First-principles data

Q: What does PBEsol ΔSCF on r²SCAN+rVV10 geometries give for a surface Hf atom (bonded to 5 O, and to C of the adsorbate; 1.0 Å below the adsorbate-free surface's top heavy atom) beside reacted CF2 (split into CF (on Hf and O) and F (on Hf)) on bare, unpassivated (-111) surface of the monoclinic polymorph of HfO2 (coverage = 0.76/nm2) (remark: its lab check passed, but had no case like this; its calibration, in a metal, may not carry over; other products may be lower; less sure for a transition metal in a compound)?
A: The binding energy Eb of the hafnium 4f7/2 level with respect to the vacuum level of the surface without adsorbates (calibrated to one measured line) is 21.17 eV.

Q: What does PBEsol give for random substitution of nickel by tungsten in nickel monosilicide (No. 62) (Ni-site fraction 12%, overall site fraction 6.2/100) (remark: a cell changed shape, which a film might not allow)?
A: The shortest W–W distance is 2.53 Å, the minimum interatomic distance r_min for W-Ni pairs is 2.59 Å, the minimum interatomic distance r_min for W-Si pairs is 2.37 Å, the shortest Ni–Ni distance is 2.48 Å, the minimum interatomic distance r_min for Ni-Si pairs is 2.20 Å and the shortest Si–Si distance is 2.41 Å.

Task: estimate the PBEsol on r²SCAN geometries result for V on Ir's site in IrO2 (P42/mnm) (rich limits set by the pure elements or spontaneous vacancies, ignoring other compounds) (remark: not checked against measurements).
Answer: heat of solution of bulk vanadium at the Ir-rich limit -4.49 eV and heat of solution of bulk vanadium at the O-rich limit -7.14 eV

Q: What does HISS give for silicon-site carbon adjacent to a nitrogen monovacancy in beta-trisilicon tetranitride (3-fold Si-coordinated N site, mean distance 1.74 Å, total magnetic moment 1 μB for q = 0 and 0 μB for q = -1, metastable configuration for q = 0)?
A: The generalised configuration coordinate offset ΔQ between the 0 and -1 charge states is 1.22 amu^½ Å and the maximum ionic displacement between the 0 and -1 charge states is 0.25 Å.

Task: estimate the DD-r²SCAN result for aluminum-site magnesium adjacent to aluminum-site yttrium in α-aluminum(III) oxide (energetically preferred configuration in each charge state) (remark: the supercell may bias an open shell's anisotropy; not checked against measurements).
Answer: biaxial strain coefficient of the formation energy, (001) plane, tensile strain positive, charge state q = 0 -562 meV/%, rate of change of the formation energy with uniaxial-stress tensile strain along [100], q = 0, lowest value over orientations -231 meV/% and strain derivative of the defect formation energy for uniaxial stress along [100] (tensile strain positive), charge state 0, maximum over defect orientations -170 meV/%

Q: What does rev-vdW-DF2//r²SCAN+rVV10 give for the reaction N2H4(g) + Cl* → N2H3* + HCl(g) (exchange with a surface group; the molecule's H atom bonds to the surface group's Cl atom, and the rest of the molecule stays on the surface) at a surface Ga atom on otherwise adsorbate-free GaN(10-10) surface (adjacent N-H group, surface supercell of 1.32 nm²) (remark: not checked against measurements)?
A: The adsorption energy before reaction, E(adsorbed) − E(separated) is -2.18 eV and the overall reaction energy, from separated reactants to separated products is 0.38 eV.

Task: estimate the LAK on r²SCAN geometries result for a Ga atom (bonded to 5 O; 3.23 Å from the defect) at an O vacancy holding one H (charge -1; as H on metal; the missing O was bonded to 1 In and 2 Ga; nearest metals Ga at 1.7 Å, Ga at 1.9 Å, In at 2.2 Å, In at 3.2 Å and Ga at 3.5 Å) in amorphous indium-gallium oxide (1:2 In:Ga) (remark: such values missed their lab check; a learned potential made the glass; the structure isn't a minimum in HSE06; metals trap two of the electrons, and in HSE06 such forms are almost never as stable as charge +1).
Answer: ⁷¹Ga quadrupole coupling constant (C_Q) 12.0 MHz

Q: What does r2SCAN give for substitutional boron adjacent to substitutional beryllium in diamond (carbon) (energetically preferred configuration in each charge state)?
A: The lowest principal value of the force dipole tensor at defect charge q = -1, Fermi level at the top of the valence band (positive when it dilates the crystal) is 4.9 eV, the P2 (principal elastic dipole components ordered P1 ≤ P2 ≤ P3, positive = expansive), q = -1, EF = E_VBM is 22.3 eV and the largest elastic dipole eigenvalue at charge -1, Fermi energy at the valence-band maximum (positive if the lattice expands) is 22.3 eV.

Task: estimate the PBEsol on HSE06 geometries result for silicon-site gold in zinc-blende SiGe (No. 216) (an ordered alloy, charge +1, spin 1, about C1 symmetry, nucleus: Ge with 3 Si at 2.38 to 2.42 Å and 1 Au at 2.50 Å, 2.5 Å from the atom with the most spin) (remark: the ground state is unsure).
Answer: local spin population from Voronoi analysis 0.136 electrons

Task: estimate the r²SCAN+rVV10 result for Ti-doped m-Hf0.75Zr0.25O2 (P21/c), 6.25 cat% Ti (fully relaxed Hf23Zr7Ti2O64 supercell, one special quasi-random structure) (remark: not checked against measurements).
Answer: short lattice constant of the pseudocubic cell 5.082 Å, intermediate pseudo-cubic cell parameter 5.176 Å and longest pseudocubic lattice parameter 5.258 Å

Task: estimate the r2SCAN result for an O atom (bonded to 4 In; 2.80 Å from the defect) at an O vacancy (charge 0; the missing O was bonded to 2 In and 1 Zn; nearest metals In at 1.2 Å, In at 2.1 Å, Zn at 2.2 Å, Zn at 3.1 Å and In at 3.4 Å) in amorphous In-Zn oxide (In:Zn = 5:1) (remark: not checked against measurements; a learned potential made the glass; with the core hole its sign may differ).
Answer: O 1s BE shift (initial state only) vs. mean O BE of the defect-free film 0.39 eV and initial-state contribution to the O 1s binding energy shift, referenced to the same atom with no defect present 0.33 eV

Q: What does HSE06 give for tantalum-site silver in LiNbO3-type lithium metatantalate?
A: The nearest-neighbour Ag–O distance, charge state +4 is 1.94 Å, the displacement of Ag from the lattice site in charge state +4 is 0.18 Å, the nearest-neighbour Ag–O distance, charge state +3 is 1.95 Å, the displacement of Ag from the lattice site in charge state +3 is 0.11 Å, the nearest-neighbour Ag–O distance, charge state 0 is 1.97 Å and the displacement of Ag from the lattice site in charge state 0 is 0.10 Å.

Task: estimate the RPBE on r²SCAN+rVV10 geometries result for one Re atom on a substrate-free 1T-PtS2 single layer with an isolated S vacancy in the upper atomic plane of S (remark: the same calculation in r2SCAN+rVV10 missed its lab check; a lower state that displaces an atom of the sheet isn't counted; a site away from the opening is lower).
Answer: −ΔE_ads at the most stable site, relative to the free atom 3.70 eV

Q: What does r²SCAN+rVV10 give for the reaction Nb-O + NH3 → Nb-NH2 + H-O of one molecule with one Nb-O bond in vitreous Nb2O5 (one typical bond, r = 2.05 Å, θ(Nb–O–Nb) = 110°, nearest neighbors of attacked Nb: 7 O, of leaving O: 2 Nb) (remark: this method missed its lab check on reaction energies; a learned potential made the glass; other bonds change too; the search is unsure in glasses with a metal; the attacked bond doesn't fully break)?
A: The ΔE_rxn (vs. free molecule + empty glass, negative = favourable) is 0.17 eV.

Task: estimate the LDA result for a (001) superlattice of perovskite CaTiO3 and CaHfO3 (1 and 1 cation planes in turn, stress-free, space group P21, pseudocubic axes a ≤ b) (remark: not checked against measurements; the cell is polar, so this may be a frozen ferroelectric's response).
Answer: ionic polarization P_ion (nominal charges) 4.1 μC/cm2

Task: estimate the RPBE on r²SCAN geometries result for vacancy-mediated cobalt diffusion in moly disilicide (No. 139) (on the Si sublattice, in a pair with one Si vacancy) (remark: not checked against measurements; may not be converged with the cell's size).
Answer: Eb(solute–vacancy), with Eb > 0 for attraction -0.02 eV

Q: What does r²SCAN + T-matrix and Boltzmann transport give for silicon-site palladium in 4H-carborundum (4H, hex. Si site, net charge +2, 1E+20 defects/cc, excl. free-carrier scattering) (remark: this method missed its lab check on dopants that give free carriers)?
A: The average defect scattering rate of 2 THz phonons from mass contrast alone is 0.69 ns⁻¹, the average defect scattering rate of 3 THz phonons from mass contrast alone is 5.1 ns⁻¹, the average defect scattering rate of 4 THz phonons from mass contrast alone is 31 ns⁻¹, the average defect scattering rate of 6 THz phonons from mass contrast alone is 370 ns⁻¹, the average defect scattering rate of 8 THz phonons from mass contrast alone is 86 ns⁻¹ and the average defect scattering rate of 12 THz phonons from mass contrast alone is 63 ns⁻¹.

Task: estimate the PBEsol on HSE06 geometries result for substitutional manganese in germanium (at the measured lattice, charge -1, spin 2, about Cs symmetry, nucleus: Mn with 4 Ge at 2.46 to 2.50 Å, part of the defect and with the most spin) (remark: transition-metal guests' couplings missed their lab check; the orbital term is left out, and may be large).
Answer: isotropic hyperfine constant a of ⁵⁵Mn -33.4 MHz and ⁵⁵Mn anisotropic hyperfine coupling b (A∥ = a + 2b) -7.85 MHz

Task: estimate the optB88-vdW//rev-vdW-DF2 result for the reaction SiH3Cl* → SiH2Cl* + H* on Si-terminated MnP-type RhSi(011) (axes b < a < c) precovered with 4.4 PF3 per nm² (surface cell area 1.58 nm²) (remark: the same calculation in rev-vdW-DF2 missed its lab check on clean surfaces' barriers).
Answer: ETS − E(separately adsorbed products) 0.66 eV

Q: What does r2SCAN give for a lanthanum monovacancy adjacent to an interstitial hydrogen atom in rhombohedral lanthanum aluminium oxide (No. 167) (charge -2, C2 symmetry, atom: the defect's H, with 1 O as neighbours)?
A: The highest local vibrational mode (LVM) frequency with only this atom allowed to move is 3568 1/cm, the second-highest vibrational wavenumber from the single-atom partial Hessian (all other atoms frozen) is 929 1/cm and the lowest vibrational wavenumber from the single-atom partial Hessian (all other atoms frozen) is 660 1/cm.

Q: What does RPBE//rev-vdW-DF2 give for the reaction Ru(chd)(CO)3* → Ru(cyclo[CH2CHCHCHCHCH])(CO)3* + H* on Al-terminated RuAl(100) precovered with 6.2 CH3 per nm² (1.61 nm² cell, chd: 1,3-cyclohexadiene) (remark: the barrier may be too high, as the path starts above the reactants' lowest state; the reactant is unbound in this method, so this means little)?
A: The activation energy from the adsorbed reactant is 4.42 eV.

Q: What does G0W0@ωB97X-D3(BJ)//ωB97X-D3(BJ) give for gaseous GaH2(NMe3) (name: dihydrido(trimethylamine)gallium) (remark: not checked against measurements)?
A: The EB of occupied level 7 (numbered from the HOMO, degenerate levels grouped) is 13.8 eV, the EB of occupied level 8 (numbered from the HOMO, degenerate levels grouped) is 14.1 eV, the EB of occupied level 9 (numbered from the HOMO, degenerate levels grouped) is 15.0 eV, the EB of occupied level 10 (numbered from the HOMO, degenerate levels grouped) is 16.9 eV, the EB of occupied level 11 (numbered from the HOMO, degenerate levels grouped) is 17.5 eV and the EB of occupied level 12 (numbered from the HOMO, degenerate levels grouped) is 20.7 eV.

Q: What does ωB97M-V//ωB97X-D3(BJ) give for the gas-phase protolysis Pt(CH3)2(cod) + CH3CH(CH3)OH → Pt(CH3CH(CH3)O)(CH3)(cod) + CH4 (cod: 1,5-cyclooctadiene)?
A: The Eckart tunnelling correction κ for the highest-energy TS at 100 °C is 4.7, the Eckart tunnelling correction κ for the highest-energy TS at 200 °C is 2.4, the Eckart tunnelling correction κ for the highest-energy TS at 300 °C is 1.7 and the Eckart tunnelling correction κ for the highest-energy TS at 400 °C is 1.5.

Task: estimate the r²SCAN molecular dynamics result for one impact of a neutral 25 eV Ar atom on a-SiO2, 2.1 –OSiMe3 + 2.1 –OH per nm² (perpendicular incidence, target point 0.1 Å from the highest Si, line 1.55 Å from H lying 1.8 Å above the top and 1.67 Å from H lying 1.9 Å above the top, substrate at 0 K) (remark: the total energy wasn't well conserved; one trajectory, not a mean; a learned potential made the glass).
Answer: highest single-atom oxygen recoil energy in the target 4.78 eV, highest single-atom silicon recoil energy in the target 4.92 eV, highest single-atom hydrogen recoil energy in the target 1.50 eV and highest single-atom carbon recoil energy in the target 2.58 eV

Q: What does DD-PBE0 on HSE06 geometries give for Ca on Zr's site next to Cl on O's site in monoclinic ZrO2 (P21/c) (charge 0, spin 1/2, on the O site with 3 Zr at a mean 2.09 Å, about C1 symmetry, nucleus: Zr with 7 O at 2.07 to 2.29 Å and 1 Cl at 2.87 Å, 2.13 Å from the atom with the most spin) (remark: this charge is never the stable one; the isotropic part lacks core polarization)?
A: The ⁹¹Zr anisotropic hyperfine coupling constant b (A∥ = a + 2b) is -0.35 MHz.

Q: What does r²SCAN + defect scattering theory give for an interstitial nitrogen atom adjacent to an aluminum monovacancy in AlZr3 (No. 221) (remark: not checked against measurements; probably only metastable against splitting into two defects)?
A: The residual resistivity per atomic percent in the dilute limit is 19.3 μΩ cm per at.%.

Q: What does HSE06 give for a Si atom (bonded to 4 N at 1.68 to 1.89 Å; 3.3 Å from the defect's centre; 5.0 Å into the amorphous Si3N4 from the interface at the N face (000-1) of Al0.25Ga0.75N) at an N vacancy (charge +3; 3.7 Å into the amorphous Si3N4 from the interface at the N face (000-1) of Al0.25Ga0.75N) in a stack of Al0.25Ga0.75N with Si3N4 films on its polar faces (remark: one small model of the interface; includes a wider rearrangement of the stack; atoms move off their sites; a bond of the stack has broken)?
A: The net charge on Si from ground-state IAO population analysis is 1.47 e.

Task: estimate the PBEsol result for the band of the Si-B stretch of BH bonded to B and Si (mixed with the motion of the slab's own bonds; one mode per cell) at the reacting site after the step Si-H* + B2H6 → Si-B2H5* + H2 on H–Si(100)(2×1) with one Si–H bond per dimer atom (cell area 1.2 nm²) (remark: not checked against measurements; the product may have lower forms).
Answer: absolute IR intensity A per cell (E-field perpendicular to the surface) 1.3 km/mol

Task: estimate the r²SCAN ΔSCF on r²SCAN+rVV10 geometries result for an S atom (in SH; bonded to H, and to 3 La of the surface) of reacted H2S (split into SH (on La) and H (on O)) on bare (0001)-oriented slab of hexagonal La2O3 (coverage = 0.83/nm2) (remark: its lab check passed, but had no case like this; other products may be lower; a little less sure, as it converged slowly).
Answer: binding energy Eb of the sulfur 2p3/2 level with respect to the vacuum level of the surface without adsorbates (calibrated to one measured line) 166.07 eV

Task: estimate the optB86b-vdW result for a bilayer of α-In2Se3-type In2S3 (fourfold side down) on α-In2Se3-type In2S3 (fourfold side up) sliding from AcBbA BcCaB to AcBbA CaAbC stacking (under a vertical pressure of 1 GPa, sites lettered from the bottom, anions in capitals) (remark: not checked against measurements).
Answer: monolayer C11^2D 78.9 N/m and monolayer C12^2D 28.6 N/m

Q: What does RPBE ΔSCF on r²SCAN+rVV10 geometries give for a surface Pd atom (bonded to 9 Pd, and to O of the adsorbate; 0.1 Å above the adsorbate-free surface's top heavy atom) beside intact adsorbed iPrOH on bare Pd(111) (coverage 0.95 per nm²)?
A: The Pd 3d5/2 core-level binding energy relative to EF (calibrated against one experimental peak) is 334.90 eV and the Pd 3d5/2 core-level shift with respect to the substrate line is -0.18 eV.

Q: What does PBE0-D3(BJ)//ωB97X-D3(BJ) give for the gas-phase dissociation YCl2(NHtBu) → YCl2 + NHtBu (remark: not checked against measurements)?
A: The bond dissociation energy (BDE) at 0 K is 3.99 eV.